DFT results

perovskite CdTcO<sub>3</sub>
functional: DFT (r2SCAN)
magnetic moment per atom: 0.00 Bohr magnetons per atom

Cs<sub>2</sub>CrTiCl<sub>6</sub> (C2/m, no. 12)
functional: r2SCAN+rVV10
remark: the magnetic order is undecided
magnetic moment per atom: 0.00 Bohr magnetons per atom